crystal & space group & theory & result \\
\hline
MgZnP & C2/m, No. 12 & PET-OMat-S (machine-learned potential) & lowest Γ-point phonon frequency excluding acoustic modes (imaginary reported as negative) 72.71 cm⁻¹ \\
Cs$_2$KYNb$_2$O$_8$ & P3m1, No. 156 & HSE & calculated bandgap energy 5.96 eV \\